Calculated properties

compound & symmetry & case & theory & net moment [μB per atom] \\
\hline
FeIr2Pt & I-4m2 & (100) surface, 5.7 Å film & hybrid DFT (HSE06) & 1.28 \\